MnP-type PdSi (Pnma), at 4.5 gigapascals
functional: r2SCAN
DOS near EF (about ±0.2 eV): 0.229 states/eV per atom

Cs₂CoSeSF (Cm), +2% uniaxial strain parallel to [112̄0]
functional: PBEsol
remark: doubtful
hole effective mass mh* harmonically averaged over directions: 3.034 m_e

Au₂ZnSiSeTe₃ (P1)
functional: vdW-DF-cx
electron effective mass: 0.29 m_e

Ti₃Ni₄Ge₄ (Immm)
functional: PET-OMat-S (machine-learned potential)
atomic volume: 14.0 Å³ per atom